Compound; Symmetry; Case; Functional; Remark; Result
ZB indium(III) phosphide; -; Cu interstitial defect (Cuᵢ), net charge +1 e; HSE06 (partly with r²SCAN force constants) + T-matrix; "not checked against measurements; the defect's scattering is probably a little low; a charged defect's resonance can depend on the cell's size; rough, as it relaxed to another structure than r2SCAN's; that move may be an artifact of one k-point"; lowest resonance frequency of phonon scattering from scattering phase shifts, sharp and broad resonances alike 1.5 THz
reduction half-reaction [WO₂Cl(OH)(H₂O)₂] + H⁺ + e⁻ ⇌ [WOCl(OH)₂(H₂O)₂] in aqueous solution; -; -; ωB97M-V/SMD//B3LYP-D4 with no outer waters; "this method missed its lab check; the method's mean absolute error on like measurements is 0.49 V"; standard redox potential (vs. SHE) -0.20 V
gaseous Sb(vinyl)Cl2; -; name: dichloro(vinyl)antimony; binary-encounter-Bethe (BEB) theory on G0W0 levels//ωB97X-D3(BJ); not checked against measurements; position of the maximum in the electron ionisation cross-section 66 eV
CoSi (cobalt monosilicide); P2₁3; B randomly substituted for Si, 12.0 per 100 lattice sites, i.e. 24% of the Si sublattice, ferromagnetic initialization; r²SCAN on PBEsol geometries; this functional tends to overestimate metals' moments; "average magnitude of the atomic magnetic moments 0.18 μB; largest local magnetic moment magnitude 0.91 μB"